DFT results

Ba2LaTeO6 [C2/m] by r2SCAN => mean Bader basin volume (Ba) 24.2 Å³, mean Bader basin volume (La) 17.8 Å³, mean Bader basin volume (Te) 11.3 Å³, mean Bader basin volume (O) 15.0 Å³
Zn2NaRb3F9 [No. 164] by r2SCAN => mean Bader basin volume (Rb) 22.5 Å³, mean Bader basin volume (Na) 7.6 Å³, mean Bader basin volume (Zn) 7.9 Å³, mean Bader basin volume (F) 13.9 Å³
AlIn5Sc6 [No. 65] by r2SCAN => mean Bader basin volume (Sc) 13.7 Å³, mean Bader basin volume (In) 30.6 Å³, mean Bader basin volume (Al) 26.4 Å³
Ti6AgBi [Amm2] by r2SCAN => mean Bader basin volume (Ti) 14.9 Å³, mean Bader basin volume (Ag) 26.2 Å³, mean Bader basin volume (Bi) 29.7 Å³